DFT results

When the Ga-Fe pair (Ga_Si–Feᵢ) in Si (charge 0, spin 3/2, about C3v symmetry, nucleus: Si with 4 Si at 2.35 to 2.39 Å and 1 Fe at 2.79 Å, 2.79 Å from the atom with the most spin, mean of 3 alike) is calculated with PBEsol on HSE06 geometries (remark: the isotropic part lacks core polarization), the isotropic ²⁹Si hyperfine coupling a is -5.69 MHz and the axial ²⁹Si hyperfine coupling b (A∥ = a + 2b) is 0.73 MHz.